{"formula": "6-layer stack of BN in Ab Bc Ca Bc Ca Ab stacking", "case": "site order: bottom to top, uppercase = anion", "xc": "DFT-LDA", "remark": "not checked against measurements", "interlayer spacing between layers 1 and 2 from the bottom (nearest atomic planes) [angstrom]": 3.228, "interlayer spacing between layers 2 and 3 from the bottom (nearest atomic planes) [angstrom]": 3.233, "interlayer spacing between layers 3 and 4 from the bottom (nearest atomic planes) [angstrom]": 3.229, "interlayer spacing between layers 4 and 5 from the bottom (nearest atomic planes) [angstrom]": 3.230, "interlayer spacing between layers 5 and 6 from the bottom (nearest atomic planes) [angstrom]": 3.228}
{"formula": "4-layer stack of WSi2N4 in AbBcBbA CaAbAaC AbBcBbA BcCaCcB stacking", "case": "site order: bottom to top, uppercase = anion", "xc": "DFT-LDA", "remark": "not checked against measurements", "interlayer spacing between layers 1 and 2 from the bottom (nearest atomic planes) [angstrom]": 2.999, "interlayer spacing between layers 2 and 3 from the bottom (nearest atomic planes) [angstrom]": 2.997, "interlayer spacing between layers 3 and 4 from the bottom (nearest atomic planes) [angstrom]": 3.000}